Within r²SCAN+rVV10, the reaction Si-H* + Si2Cl6 → Si-Cl* + SiH(SiCl3)Cl2 (ligand's swap with surface hydrogen; SiCl3 = trichlorosilyl) on (2×1) dimer reconstruction of silicon (100) bearing one chemisorbed hydrogen atom on each dimer atom (lateral cell size 1.18 nm²) is found to have a newly formed Si–Cl bond distance in the final state of 2.08 angstrom.
Within r²SCAN+rVV10, the etch step (*O)3SiCl + Cl2(g) → (*O)2SiCl2 + *OCl (Cl2 breaking the Si-O back bond) on low-cristobalite SiO2(101) carrying 4.9 single silanol (≡Si–OH) sites per nm² (1.63 nm² slab model) is found to have a newly formed Si–Cl bond distance in the product state of 2.08 angstrom and a newly formed O–Cl bond distance in the product state of 1.69 angstrom.
The etch step (*Ge)(*GeH)(*Si)SiH + HCl(g) → (*GeH)(*Si)SiHCl + *GeH (HCl breaking the Si-Ge back bond) on Si0.5Ge0.5(100)-2×1 with one H saturating the dangling bond of each dimer atom (1.22 nm² surface cell, reaction at Si breaking its 2.40 Å bond, initial-state bond distances 1.49 Å (H), 2.36 Å (Si), 2.40 Å (Ge) and 2.45 Å (Ge)) was studied in r²SCAN+rVV10 (remark: one random arrangement of the alloy), where its newly formed Si–Cl bond distance in the product state equals 2.08 angstrom and its newly formed Ge–H bond distance in the product state equals 1.53 angstrom.